Simulation summary

formula & space group & method & result \\
\hline
Pd6Cu5Ge & Immm & r2SCAN meta-GGA & number of electrons in occupied 4p states per Ge atom 2.7; occupied Ge 4p band centre relative to E$_F$ -4.75 eV \\
ScMgGe & P-62m & r2SCAN meta-GGA & number of electrons in occupied 3d states per Sc atom 2.0; occupied Sc 3d band centre relative to E$_F$ -1.87 eV; number of electrons in occupied 4s states per Ge atom 1.5; occupied Ge 4s band centre relative to E$_F$ -9.17 eV; number of electrons in occupied 4p states per Ge atom 3.9; occupied Ge 4p band centre relative to E$_F$ -2.94 eV \\